With DFT (PBEsol), we obtain for a Si_C center in trigonal Hf3AlCN (P-3m1) (1 in 8) (remark: doubtful: the average over energy may be far from the value at the Fermi level itself, and can even change the other way) a density of electronic states g(E) within roughly 0.4 eV on either side of the Fermi level of 0.358 states/eV per atom.
Calculations on orthorhombic BaAg2Sn2 (Fmmm) with r2SCAN+SOC yield a density of electronic states g(E) within roughly 0.4 eV on either side of the Fermi level of 0.380 states/eV per atom.